Q: What does HSE06 give for interstitial carbon near the 4H-SiC(0001)/Al2O3 interface (0.6 Å into a-Al2O3 from interface 2 (C-face 4H-SiC(000-1)/Al2O3), coordinated by 1 C and 1 O in charge state +2, by 1 Al, 1 C and 1 O in charge state -4) (remark: one site in one model; a metastable level; includes a wider rearrangement of the stack; not converged with the cell's size; this method missed its lab check)?
A: The Et − Ev (-3/-4), a-Al2O3 is 3.88 eV and the EC − Et (-3/-4, a-Al2O3) is 1.56 eV.

Q: What does r2SCAN give for a substitutional iridium impurity at the titanium site (Ir_Ti) in rutile TiO2 (spin state with total moment 3 μB for defect charge +2 and 2 μB for defect charge +1) (remark: depends on the cell's size; such barriers missed their lab check, and real ones can be far lower)?
A: The electron capture barrier from Marcus theory (initial charge state +2) is 0.31 eV.

Task: estimate the r2SCAN+rVV10 result for the reaction Si-N + CH3OH → Si-OCH3 + H-N of one molecule with one Si-N bond in a-Si2N2O (lowest value found among bonds of this type) (remark: barely checked against measurements; a learned potential made the glass; probably about 0.2 eV too low, to judge by coupled cluster on molecules; the attacked bond doesn't fully break).
Answer: reaction barrier measured from the free molecule and the empty glass 0.90 eV

Task: estimate the r2SCAN result for an O atom (neighbours Ga at 1.79 Å (which has 4 O), In at 2.09 Å (6 O), In at 2.17 Å (5 O); 2.4 Å from the defect) at interstitial H (charge -1; as H on metal; nearest metals In at 1.7 Å, In at 2.1 Å, In at 2.9 Å, Ga at 3.0 Å and In at 3.6 Å) in amorphous In-Ga-O with In:Ga = 3:1 (remark: such values missed their lab check; a learned potential made the glass; usually not the lowest form at this charge; includes a lasting rearrangement of the glass).
Answer: electric quadrupole coupling constant C_Q of the O-17 nucleus 5.19 MHz and electric-field-gradient (EFG) asymmetry η 0.60

Q: What does ωB97X-D3(BJ) give for the transition state of the gas-phase protolysis SiHClF2 + HF → SiHF3 + HCl (singlet path)?
A: The length of the developing hydrogen–chlorine bond is 1.68 angstrom and the Mayer bond order of the forming H-Cl bond is 0.36.

Task: estimate the r2SCAN result for a pair made of a substitutional fluorine impurity at the nitrogen site and a substitutional scandium impurity at the gallium site (F_N–Sc_Ga) in GaN (charge +2, Cs symmetry, atom: the defect's F, with 1 Sc and 3 Ga as neighbours).
Answer: largest eigenvalue of the on-site force-constant matrix (all other atoms held fixed) 9.37 eV/Å², on-site force constant along the intermediate principal axis (all other atoms fixed) 3.78 eV/Å² and smallest eigenvalue of the on-site force-constant matrix with all other atoms held fixed 3.35 eV/Å²

Q: What does optB88-vdW//rev-vdW-DF2 give for Al(C2H5)3* → Al(C2H5)2* + C2H5* on Cl-precovered (6.8 nm⁻²) Al/Ir-terminated IrAl(110) (cell cross-section 1.02 nm^2) (remark: the same calculation in rev-vdW-DF2 missed its lab check on clean surfaces' barriers; an adsorbed state may be short-lived; it may split as it lands; the saddle is mainly another motion than the bond's breaking)?
A: The reaction barrier measured from the adsorbed reactant is 0.31 eV.

Q: What does HSE06 on r2SCAN geometries give for an O atom (neighbours Ga at 1.87 Å (which has 4 O), Ga at 1.88 Å (5 O), Ga at 1.98 Å (4 O); 2.66 Å from the defect) at interstitial H (charge -1; as H on metal; nearest metals Ga at 1.5 Å, Ga at 2.4 Å, Ga at 2.6 Å, Ga at 3.0 Å and Ga at 3.1 Å) in amorphous Ga-Zn-O with Ga:Zn = 5:1 (remark: such values missed their lab check; a learned potential made the glass; usually not the lowest form at this charge)?
A: The electric quadrupole coupling constant C_Q of the O-17 nucleus is 3.83 MHz and the electric-field-gradient (EFG) asymmetry η is 0.50.

Task: estimate the PBEsol result for the band of the antisymmetric C-H stretch of CH3 bonded to C (3 modes per cell) at the reacting site after the step O-H* + GaEt3 → O-GaEt2* + C2H6 on hydroxylated monoclinic HfO2(-111), with 2.3 terminal OH and 2.3 bridging OH per nm² (1.3 nm² cell) (remark: such values missed their lab check in r2SCAN+rVV10; the product may have lower forms).
Answer: harmonic vibrational frequency (intensity-weighted average) 3004 cm⁻¹

Q: What does rev-vdW-DF2 give for the reaction iPr-dad* → CH3CH(CH3)NCHCHNC(CH3)CH3* + H* on Ni/Si-terminated NiSi(010) (axes b < a < c) (iPr-dad: 1,4-diisopropyl-1,4-diazabutadiene)?
A: The breaking C-H bond distance at the TS is 1.68 angstrom, the imaginary frequency of the transition state (magnitude, rigid slab) is 551 cm⁻¹, the net Bader charge on the adsorbate in the activated complex is -1.96 e and the ZPE(TS) − ZPE(reactant state) is -0.21 eV.

Task: estimate the ωB97M-V//ωB97X-D3(BJ) result for the protonolysis reaction Rh(CH2CHCH2)(CO)2(g) + CH3CH2OH(g) → Rh(CH3CH2O)(CO)2(g) + CH3CHCH2(g) (remark: this method missed its lab check on transition metals' reaction enthalpies).
Answer: H(products) − H(reactants) at 298 K 80.5 kJ/mol, ΔrG(100 °C, 1 bar) 76.2 kJ/mol, ΔrG(200 °C, 1 bar) 75.2 kJ/mol, ΔrG(300 °C, 1 bar) 74.3 kJ/mol and ΔrG(400 °C, 1 bar) 73.4 kJ/mol

Task: estimate the transition-state theory with Eckart tunneling on ωB97M-V//ωB97X-D3(BJ) result for the protonolysis reaction SiCl(OH)3(g) + H2O(g) → Si(OH)4(g) + HCl(g) (remark: this method missed its lab check on rates; part of the path wasn't followed, so the barrier may be higher).
Answer: log₁₀ reaction probability per collision (100 °C, high-pressure limit) -12.2, log₁₀ reaction probability per collision (200 °C, high-pressure limit) -10.7, log₁₀ reaction probability per collision (300 °C, high-pressure limit) -9.7 and log₁₀ reaction probability per collision (400 °C, high-pressure limit) -9.0

Task: estimate the r2SCAN on r2SCAN+rVV10 geometries result for a surface O atom (bonded to H and 2 Zr; 0.2 Å below the adsorbate-free surface's top heavy atom) beside reacted EtSH (split into C2H5S (on Zr) and H (on O)) on clean m-ZrO2(001) (0.93 nm⁻² coverage) (remark: the surface is metastable, as it has a lower form; other products may be lower).
Answer: atoms-in-molecules (AIM) charge on O in the ground state -1.35 e and Q_Bader of O (final state, incl. core-hole charge) -0.85 e

Q: What does transition-state theory on rev-vdW-DF2//r2SCAN+rVV10 give for the etch step (*O)SiF3 + HF(g) + H2O(g) → *OH + H2O(g) + SiF4(g) (HF breaking the last Si-O back bond, with H2O as the proton's relay; once the site has reacted with 2 HF) on amorphous SiO2 surface bearing 1.4 free OH groups per square nanometer (at the silicon atom originally bound to fluorine at 1.56, 1.57 and 1.58 Å and to oxygen at 1.59 Å, with the 1.59 Å bond being cleaved, 1.45 nm² slab model) (remark: r2SCAN+rVV10 missed its lab check on barriers; one patch of a glass that a learned potential made; one site of one small amorphous model; the products lie above the transition state; the surface is metastable, as it has a lower form)?
A: The log₁₀ of the surface reaction rate constant k (s⁻¹) from the adsorbed state at 25 °C is 4.0, the log₁₀ of the surface reaction rate constant k (s⁻¹) from the adsorbed state at 250 °C is 7.0 and the log₁₀ of the surface reaction rate constant k (s⁻¹) from the adsorbed state at 600 °C is 8.5.

Task: estimate the rev-vdW-DF2 + harmonic transition-state theory result for inward hopping of Cl at the Si termination of TaSi2(10-12) (starting at the energetically preferred surface site and ending at the preferred site in the first 2.15 Å below the surface, 1.0 Cl atoms/nm²) (remark: not checked against measurements; a host atom moved far off its site; the saddle leads to a state with a displaced host atom).
Answer: log₁₀ rate constant (s⁻¹) at 200 °C -60.0, log₁₀ rate constant (s⁻¹) at 300 °C -47.3 and log₁₀ rate constant (s⁻¹) at 400 °C -38.5

Task: estimate the r2SCAN with a full core hole result for an O atom (neighbours Ga at 1.96 Å (which has 4 O), Ga at 1.98 Å (4 O), Zn at 1.98 Å (4 O), Zn at 2.24 Å (4 O); 2.81 Å from the defect) at an O vacancy (charge +2; the missing O was bonded to 2 Ga and 2 Zn; nearest metals Zn at 2.1 Å, Ga at 2.5 Å, Zn at 2.5 Å, Ga at 3.3 Å and Ga at 3.3 Å) in amorphous mixed oxide of indium, gallium and zinc in the atomic proportions 1:3:6 (1 eV broadening, energies calibrated against the measured ZnO peak) (remark: not checked against measurements; a learned potential made the glass; includes a lasting rearrangement of the glass).
Answer: O K-edge σ_abs at peak 1 of 3 1.25 Mb, σ_peak (O K-edge, 2nd of 3 peaks) 1.05 Mb and oxygen K-edge X-ray absorption cross section at peak 3 of 3 0.46 Mb

Q: What does LDA on r2SCAN+rVV10 geometries give for (001)-oriented polar orthorhombic Hf0.5Zr0.5O2 (space group Pca2_1) between short-circuited tantalum-terminated TaC(111) electrodes (8-cation-layer ordered-alloy film, NaCl-type TaC coherently strained to it, single domain, atomically abrupt interfaces, cubic fluorite as the polarization reference) (remark: not checked against measurements)?
A: The E⊥ in the film (normal to the film plane, negative if opposing P) is 4.1 MV/cm.

Q: What does HSE06 give for Be on Al's site next to Mg on Al's site in wurtzite AlN (space group P63mc) (charge 0, spin 1, about C1 symmetry, nucleus: Al with 4 N at 1.87 to 1.90 Å, 1.89 Å from the atom with the most spin) (remark: the isotropic part lacks core polarization)?
A: The smallest-magnitude principal value of the ²⁷Al hyperfine tensor is -12.7 MHz, the intermediate-magnitude principal component of A(²⁷Al) is -14.2 MHz and the aluminum-27 A-tensor principal value with the largest magnitude is -14.5 MHz.

Q: What does HSE06 give for a substitutional silver impurity at the silicon site (Ag_Si) in zinc blende SiGe (an ordered alloy, charge -2, spin 1/2, about C1 symmetry, nucleus: Ge with 4 Si at 2.40 to 2.41 Å, 3.89 Å from the atom with the most spin)?
A: The Voronoi spin population of the atom is 0.032 electrons, the PAW-sphere s spin population of the atom is 0.004 electrons, the PAW-sphere p spin population of the atom is 0.016 electrons and the integrated d spin density inside the atomic PAW sphere is 0.001 electrons.

Task: estimate the HSE06 result for a pair made of a substitutional hafnium impurity at the aluminum site and a substitutional silicon impurity at the aluminum site (Hf_Al–Si_Al) in theta-Al2O3 (space group C2/m, no. 12) (charge +1, spin 1/2, on the Al site with 4 O at a mean 1.77 Å and the Al site with 6 O at a mean 1.93 Å, about Cs symmetry, nucleus: Al with 4 O at 1.76 to 1.79 Å, 2.99 Å from the atom with the most spin, mean of 2 alike) (remark: this charge is never the stable one).
Answer: ²⁷Al quadrupolar coupling constant -4.81 MHz, EFG asymmetry (Vxx − Vyy)/Vzz 0.79, Voronoi spin population of the atom 0.088 electrons, PAW-sphere s spin population of the atom 0.002 electrons, PAW-sphere p spin population of the atom 0.009 electrons and integrated d spin density inside the atomic PAW sphere 0.010 electrons

Task: estimate the DD-PBE0 on HSE06 geometries result for a substitutional chromium impurity at the titanium site (Cr_Ti) in tetragonal SrTiO3 (charge +1, spin 1/2, about C1 symmetry, nucleus: O with 1 Cr at 1.75 Å, 1 Ti at 2.28 Å and 3 Sr at 2.63 to 2.82 Å, 1.75 Å from the atom with the most spin) (remark: some of the distortion may be the host's own).
Answer: isotropic hyperfine parameter a for ¹⁷O 4.83 MHz, anisotropic ¹⁷O hyperfine coupling constant b (A∥ = a + 2b) -4.06 MHz, ¹⁷O NQCC -2.57 MHz and Voronoi spin population of the atom -0.072 electrons

Q: What does optB88-vdW//rev-vdW-DF2 give for the reaction Cu(P(CH3)3)(Cp)* → Cu(Cp)* + P(CH3)3* on Al/Cu-terminated η2-CuAl(001) (axes b < c < a) (remark: this method puts whole depositions too far uphill)?
A: The ΔE of reaction with adsorbates at infinite separation is -0.48 eV.

Task: estimate the r2SCAN+rVV10 result for the etch step (*Si)(*SiH)2SiF + HF(g) + H2O(g) → (*Si)(*SiH)SiF2 + *SiH2 + H2O(g) (HF breaking the Si-Si chain bond, with H2O as the proton's relay) on Si(110) with a monolayer of H (one on each outermost Si atom) (supercell cross-section 1.25 nm²).
Answer: ZPE(TS) − ZPE(adsorbed reactant) -0.10 eV, ZPE correction to the transition-state energy relative to the separated reactants 0.06 eV, zero-point correction ΔE_ZPE to the adsorption energy of the co-adsorbed reactant pair 0.16 eV and zero-point energy correction to the reaction energy from separated reactants to separated products 0.04 eV

Task: estimate the HSE06-D3(BJ)//r2SCAN+rVV10 result for the reaction CH4(g) → CH3* + H* (dissociative adsorption; CH3 goes to the In rest atom and H to the In adatom) at an adatom and the nearest rest atom (bare In and bare In) on clean InN(0001) with a 2×2 In-adatom reconstruction (periodic surface cell, 1.30 nm²) (remark: r2SCAN+rVV10 missed its lab check on barriers; the path was followed in a higher electronic state).
Answer: ETS − E(separated reactants) 1.45 eV

Q: What does rev-vdW-DF2//r2SCAN+rVV10 give for the reaction Zr(OH)2* + F* + H2O(g) → Zr(OH)3* + HF(g) at the added Zr atom (originally bonded to 6 F) on β-ZrF4(100) with one added ZrF4 unit (1.54 nm^2 surface supercell) (remark: not checked against measurements)?
A: The ΔE of ligand uptake is 0.29 eV.

Task: estimate the PBE0-D3(BJ)//ωB97X-D3(BJ) result for the gas-phase ion-pair formation e⁻ + VCl3(NiPr2) → VCl2(NiPr2)⁺ (rearranged) + Cl⁻ + e⁻ (remark: not checked against measurements; a ground state's spin is unsure).
Answer: reaction threshold energy from thermochemistry at 0 K 7.38 eV

Task: estimate the HSE06 result for Pb on Zn's site in zinc-blende ZnSe (space group F-43m) (net spin 1 μB at charge +1 and 0 μB at charge 0) (remark: such energies were too low in their lab check).
Answer: vertical emission energy for recombination of a conduction band electron with the defect in charge state +1 1.18 eV, vertical defect-to-conduction-band transition energy, initial charge 0 1.81 eV, vertical emission energy for radiative hole capture at charge state 0 0.62 eV and vertical excitation energy from the VBM to the defect level, initial charge state +1 1.24 eV

Q: What does r2SCAN molecular dynamics give for the recoil ejection of MoO from the surface of O-doped ML MoS2, 0.7 nm⁻² of O on S sites (single trajectory, E_recoil = 19.47 eV, MoO with its bridging ligands kicked collectively along the outward normal, 5 Mo–S + 2 O–Mo bonds to the surface, Mo depth 1.63 Å below the top atom, cell area 1.40 nm², 0 K)?
A: The peak force opposing MoO ejection is 14.45 eV/Å, the upward displacement of the MoO at maximum restoring force is 0.690 angstrom, the MoO exit angle relative to the normal as it clears the surface is 42 deg, the E∥ of MoO as it clears the surface is 0.53 eV, the internal (rotational + vibrational) kinetic energy of the ejected MoO as it comes clear is 0.16 eV and the slab KE as the MoO fragment clears the surface is 3.05 eV.

Task: estimate the DD-r2SCAN result for N on O's site next to Sb on Sn's site in rutile SnO2 (space group P42/mnm) (in its lowest form at each charge) (remark: not checked against measurements).
Answer: transition level ε(+/0) measured from the VBM 2.47 eV, shift per unit pressure of the (+1/0) defect level measured from the valence band edge, ET − EV -2 meV/GPa and pressure derivative of the (+1/0) level depth below the conduction-band minimum 56 meV/GPa

Q: What does r2SCAN+rVV10 give for rearranged a-Si3N4 with F and NH, after exchanging 1.7 N per nm² for 3 F each (1.16 nm^2 surface supercell) (remark: a rebuilt layer, which a real surface needn't reach; one patch of a glass that a learned potential made)?
A: The LUMO energy of the top half of the slab with respect to the vacuum level is -2.66 eV.

Task: estimate the ωB97M-V//ωB97X-D3(BJ) result for the gas-phase oxygen transfer Mo(EtCp)2 + N2O → MoO(EtCp)2 + N2 (remark: this method missed its lab check on transition metals' reaction enthalpies).
Answer: H(products) − H(reactants) at 298 K -360.6 kJ/mol, ΔrG(100 °C, 1 bar) -356.0 kJ/mol, ΔrG(200 °C, 1 bar) -354.8 kJ/mol, ΔrG(300 °C, 1 bar) -353.6 kJ/mol and ΔrG(400 °C, 1 bar) -352.4 kJ/mol

Q: What does harmonic transition-state theory on RPBE//rev-vdW-DF2 give for the reaction Mo(Cp)* → Mo* + (Cp)* on Mo(110) (remark: an adsorbate's ring lies on the surface, and has nearly left its metal)?
A: The lg(k_fwd/s⁻¹) at 200 °C is 11.4, the lg(k_fwd/s⁻¹) at 300 °C is 11.6 and the lg(k_fwd/s⁻¹) at 400 °C is 11.8.